DFT results

intermediate IM2 in the Si-Sn bond-breaking reaction of HF2⁻(aq) with the SiGeSn model cluster SiH2(OH)-SnH3 (3 further explicit waters, etchant at 1 mol/L, direct path with no adduct; at this point: with the bond broken and a new group on the center) was studied in B3LYP-D4/C-PCM, where its Si-Sn bond distance (bond to the leaving group) equals 4.909 Å.